Simulation summary

a cubic PdSb$_{2}$ (100)/tetragonal Ca$_{4}$Bi$_{2}$O (001) stack was studied in r²SCAN+rVV10 with HSE06 band edges (remark: this method failed a lab check: a barrier's change between two metals on one substrate), where its electron barrier equals 1.15 eV and its hole barrier equals -0.23 eV.